transition-state theory on RPBE//r2SCAN+rVV10 run on Si(111) with every top Si atom bearing a single Cl, etch step H(g) → H (on the site's own Si), with the surface's Si-Si (the named bond) parted (the first reaction of H• near the Si-Si back bond of (*Si)2SiCl2; once the site has reacted with 1 Cl2), 1.15 nm² supercell (remark: r2SCAN+rVV10 missed its lab check on barriers; an adsorbed atom starts beneath the surface; another bond may react more easily; includes the strain of a crowded layer; semilocal DFT tends to lower or remove radicals' barriers) finished: log10 of the rate per empty site in s⁻¹ for gas-phase reactant at 1 Torr crossing the barrier at 25 °C = -1.6, log10 of the rate per empty site in s⁻¹ for gas-phase reactant at 1 Torr crossing the barrier at 250 °C = 1.4, log10 of the rate per empty site in s⁻¹ for gas-phase reactant at 1 Torr crossing the barrier at 600 °C = 3.0
rev-vdW-DF2 run on clean rutile GeO₂ (110) surface, ordered monolayer of the carboxylic acid C7H6O2 (R-COOH → RCOO* + H*, R = phenyl, H* on a surface anion), packing density 2.8 molecules/nm², 1 per supercell (remark: sensitive to the slab's thickness) finished: average number of molecule–surface bonds = 2 per molecule, mean d(O_mol–Ge_surf) = 2.01 angstrom
transition-state theory with Eckart tunneling on ωB97M-V//ωB97X-D3(BJ) run on vapor-phase ligand metathesis of In(CH₃)₃ with GeH₄ giving InH(CH₃)₂ and GeH₃CH₃ (remark: not checked against measurements) finished: log10 of the high-pressure-limit rate constant (cm³ molecule⁻¹ s⁻¹) at 100 °C = -34.6, log10 of the high-pressure-limit rate constant (cm³ molecule⁻¹ s⁻¹) at 200 °C = -30.2, log10 of the high-pressure-limit rate constant (cm³ molecule⁻¹ s⁻¹) at 300 °C = -27.3, log10 of the high-pressure-limit rate constant (cm³ molecule⁻¹ s⁻¹) at 400 °C = -25.2
RPBE//rev-vdW-DF2 run on atomic I adsorbed on Rh(111) precovered with 7.0 Cl per nm², 1.01 nm² cell (remark: the same calculation in rev-vdW-DF2 missed its lab check on clean surfaces) finished: adsorption energy (negative values indicate binding) = -1.31 eV, change in adsorption energy relative to the clean surface (positive = weaker binding) = 1.33 eV